We ran HSE06 on substitutional Mo on the Ti site at the TiC(111)/4H-SiC(000-1) interface (3.05×10¹⁴ atoms/cm²) (remark: an idealized interface; the same calculation in r2SCAN failed its lab check on Si and Ge) and found that its energy relative to the main interface site (in place of Ti, in the third atomic layer of TiC) is 0.00 eV and its energy relative to the main interface site (in place of Ti, in the interior of TiC) is -0.05 eV.
We ran r²SCAN on N in place of Si at the interface of PtSi(001) on Si(001) (0.84×10¹⁴ per cm²) (remark: another sort of site lies lower; an idealized interface; this method failed its lab check) and found that its energy relative to the main interface site (in place of Si, in the first atomic layer of PtSi) is 0.00 eV, its energy relative to the main interface site (in place of Si, in the interior of PtSi) is 2.66 eV and its energy relative to the main interface site (in place of Pt, in the interior of PtSi) is 0.54 eV.
We ran HSE06 on substitutional Sb on the Si site at the β-Si$_3$N$_4$/Si(111) interface (1.95×10¹⁴ atoms/cm²) (remark: a nearly equal site gives another shift; an idealized interface; this method failed its lab check) and found that its energy relative to the main interface site (in place of Si, in the interior of Si) is 0.49 eV, its energy relative to the main interface site (in place of Si, in the third atomic layer of Si) is 0.00 eV, its energy relative to the main interface site (in place of Si, in the first atomic layer of Si) is 0.14 eV and its energy relative to the main interface site (in place of Si, in the interior of β-Si3N4) is 6.08 eV.
When Al-doped TiSi(111)/Si(001) interface (Al on Si site) (1.12×10¹⁴ atoms/cm²) is calculated with HSE06 (remark: an idealized interface; the same calculation in r2SCAN failed its lab check), the energy relative to the main interface site (in place of Si, in the interior of Si) is 1.37 eV, the energy relative to the main interface site (in place of Si, in the third atomic layer of Si) is 0.64 eV, the energy relative to the main interface site (in place of Si, in the first atomic layer of Si) is 0.00 eV and the energy relative to the main interface site (in place of Si, in the interior of TiSi) is 1.09 eV.
We ran r²SCAN on O substituting for C at the Mo(110)/4H-SiC(0001) interface (1.22×10¹⁴ atoms/cm²) (remark: an idealized interface; this method failed its lab check on Si and Ge) and found that its energy relative to the main interface site (in place of C, in the interior of 4H-SiC) is 3.65 eV, its energy relative to the main interface site (in place of C, in the sixth atomic layer of 4H-SiC) is 3.07 eV, its energy relative to the main interface site (in place of C, in the fourth atomic layer of 4H-SiC) is 1.93 eV and its energy relative to the main interface site (in place of C, in the second atomic layer of 4H-SiC) is 0.00 eV.
We ran r²SCAN on the Si$_{0.75}$Ge$_{0.25}$/Si(001) heterostructure with an interfacial Ge or Si atom replaced by Bi (1.69×10¹⁴ atoms/cm²) (remark: the alloy is an ordered stand-in) and found that its energy relative to the main interface site (in place of Si, in the interior of Si) is 0.04 eV, its energy relative to the main interface site (in place of Si, in the sixth atomic layer of Si) is 0.04 eV, its energy relative to the main interface site (in place of Si, in the third atomic layer of Si) is 0.02 eV, its energy relative to the main interface site (in place of Si, in the second atomic layer of Si) is 0.02 eV, its energy relative to the main interface site (in place of Si, in the first atomic layer of Si) is 0.06 eV and its energy relative to the main interface site (in place of Si, in the first atomic layer of Si0.75Ge0.25) is 0.04 eV.
We ran HSE06 on Ga-doped TiSi(001)/Si(111) interface (Ga on Si site) (1.95×10¹⁴ atoms/cm²) (remark: the contact is strongly strained; an idealized interface; the same calculation in r2SCAN failed its lab check) and found that its energy relative to the main interface site (in place of Si, in the interior of Si) is 1.04 eV, its energy relative to the main interface site (in place of Si, in the third atomic layer of Si) is 0.52 eV, its energy relative to the main interface site (in place of Si, in the second atomic layer of Si) is 0.00 eV and its energy relative to the main interface site (in place of Si, in the interior of TiSi) is 0.54 eV.
We ran r²SCAN on CoSi$_2$(111) contact to Si(111) in the type-B epitaxial orientation, with carbon substituted for silicon at the interface (1.95×10¹⁴ atoms/cm²) (remark: another sort of site lies lower; a nearly equal site gives another shift; the contact is strongly strained; a lone dopant may differ; an idealized interface; this method failed its lab check) and found that its energy relative to the main interface site (in place of Si, in the interior of CoSi2) is 1.60 eV.
We ran r²SCAN on As in place of Ge at the interface of TiGe2(010) on Ge(001) (1.24×10¹⁴ per cm²) (remark: the contact is strongly strained; an idealized interface; this method failed its lab check) and found that its energy relative to the main interface site (in place of Ge, in the third atomic layer of TiGe2) is 0.07 eV and its energy relative to the main interface site (in place of Ge, in the interior of TiGe2) is 0.28 eV.
We ran HSE06 on boron occupying the germanium site at the interface of GaAs grown on (110)-oriented germanium (1.46×10¹⁴ atoms/cm²) and found that its energy relative to the main interface site (in place of Ge, in the interior of Ge) is -0.04 eV and its energy relative to the main interface site (in place of Ge, in the second atomic layer of Ge) is 0.00 eV.
When the Si$_{0.75}$Ge$_{0.25}$/Si(001) heterostructure with an interfacial Ge or Si atom replaced by B (1.69×10¹⁴ atoms/cm²) is calculated with r²SCAN (remark: the alloy is an ordered stand-in), the energy relative to the main interface site (in place of Si, in the interior of Si) is 0.09 eV, the energy relative to the main interface site (in place of Si, in the sixth atomic layer of Si) is 0.08 eV, the energy relative to the main interface site (in place of Si, in the third atomic layer of Si) is 0.04 eV, the energy relative to the main interface site (in place of Si, in the second atomic layer of Si) is 0.03 eV, the energy relative to the main interface site (in place of Si, in the first atomic layer of Si) is 0.03 eV and the energy relative to the main interface site (in place of Si, in the second atomic layer of Si0.75Ge0.25) is 0.00 eV.
When As in place of Ge or Si at the interface of Si0.5Ge0.5 on Si(001) (1.69×10¹⁴ per cm²) is calculated with r²SCAN (remark: the alloy is an ordered stand-in), the energy relative to the main interface site (in place of Si, in the interior of Si0.5Ge0.5) is 0.14 eV and the energy relative to the main interface site (in place of Ge, in the interior of Si0.5Ge0.5) is 0.08 eV.